Calculated properties

Q: What does r2SCAN give for MnRh$_4$AuGa$_2$ (P4/mmm)?
A: The absolute value of the spin moment μ$_S$ at the Mn site (SOC included) is 3.85 Bohr magnetons, the absolute value of the spin moment μ$_S$ at the Rh site (SOC included) is 0.39 Bohr magnetons and the net spin magnetisation including spin-orbit coupling is 5.36 μB per formula unit.

Task: estimate the r2SCAN+rVV10 result for K$_4$Y$_3$PaS$_8$ (R-3m).
Answer: absolute value of the spin moment μ$_S$ at the Pa site (SOC included) 1.01 Bohr magnetons and net spin magnetisation including spin-orbit coupling 1.60 μB per formula unit